Simulation summary

## TiNbCd8 (P4/m), on the lattice of TiNbAu8
DFT-PBEsol results
net magnetic moment: 0.1 μB/atom

## Mo3Cr3Ge2 (R32)
DFT (r2SCAN) results
remark: doubtful: it includes the strain energy of another functional's geometry
formation energy: 0.0 eV/atom

## SrAg4CS (P-6m2), lattice parameters set to Na4SrCS values
DFT (r2SCAN) results
mean distance to the nearest neighbour: 2.417 Å
mean distance from the Ag site to its first shell of neighbours: 3.048 Å

## Re3Ta4 (I4/mmm)
DFT (r2SCAN) results
density of states within about 0.2 eV of the Fermi level: 0.191 states/eV per atom

## PtSn2VS8 (P2/m), -1.2% uniaxial strain parallel to [100]
rev-vdW-DF2 results
theoretical band gap: 0.0 eV

## Zn2AgCu3Si2Te8 (C2), (010) plane strained biaxially by +0.5%
hybrid DFT (HSE06) results
theoretical smallest direct gap: 1.007 eV
median energy of the optical transitions: 4.427 eV

## Ni4PtCo (C2/m)
MACE-MPA-0 (machine-learned potential) results
bulk modulus: 219 GPa

## TiCdCu2Se4 (Fmm2)
DFT (r2SCAN) results
lattice constant a: 8.157 Å
lattice constant b: 8.165 Å
lattice constant c: 11.21 Å
density: 5.367 g/cm³
mean distance to the nearest neighbour: 2.449 Å

## AlPt4 (I4/m)
LAK results
remark: doubtful: it includes the strain energy of another functional's geometry
formation energy: -0.4 eV/atom

## GeSi5 (P2/c), (001) plane strained biaxially by +2%
TPSSh results
theoretical band gap: 0.8 eV

## Ga3Se2S (P3m1), at a pressure of 3 GPa
PET-OMat-S+D3(BJ) (machine-learned potential) results
bulk modulus: 54 GPa

## AlCu4La5 (P4/mmm)
DFT (r2SCAN) results
elastic constant C44: 23.62 GPa
Poisson's ratio (Hill average): 0.314
longitudinal speed of sound in a polycrystal: 3.631 km/s
transverse speed of sound in a polycrystal: 1.889 km/s
elastic Debye temperature: 215.5 K